{"compound": "RuTa5", "space_group": "Cmmm", "system": "+4.5% shear deformation between [010] and [100]", "method": "PBEsol", "electronic DOS in a window of about ±0.2 eV centered on the Fermi energy [states/eV per atom]": 0.731, "E_strained − E_unstrained [meV per atom]": 8.032, "shearing stress [GPa]": 3.588}
{"compound": "AlNi5", "space_group": "Pmmn", "method": "MACE-MPA-0 (machine-learned potential)", "Voigt–Reuss–Hill shear modulus [GPa]": 74.29, "E_VRH [GPa]": 195.9, "polycrystalline Poisson's ratio ν (Hill average)": 0.319, "polycrystalline longitudinal elastic wave velocity v_l [km s⁻¹]": 5.930, "S-wave velocity of the polycrystalline material [km s⁻¹]": 3.059, "Debye characteristic temperature from elastic data [K]": 456.2}